{"formula": "TaSn3Te5SSe2", "sg": "Pm", "xc": "r2SCAN+rVV10", "reflectance (589 nm) [%]": 35.44, "n at 589 nm": 2.864, "extinction coefficient at 589 nm": 1.678, "n at 193 nm": 1.261, "extinction coefficient at 193 nm": 2.224}
{"formula": "CsTcF6", "sg": "R-3m", "xc": "PBEsol", "reflectance (589 nm) [%]": 8.054, "n at 589 nm": 1.792, "extinction coefficient at 589 nm": 0.001, "n at 193 nm": 1.544, "extinction coefficient at 193 nm": 0.014}
{"formula": "PdAuCu₂Sn₂", "sg": "Imma", "xc": "PBEsol", "remark": "doubtful: two programs disagree under PBEsol", "reflectance (589 nm) [%]": 68.74, "extinction coefficient at 589 nm": 3.948, "n at 193 nm": 1.005}
{"formula": "Cs₂NiBrCl₅", "sg": "I4mm", "case": "I_Cl (site 1 of 2), x_I = 5%", "xc": "EV93", "remark": "doubtful", "reflectance (589 nm) [%]": 6.834, "n at 589 nm": 1.353}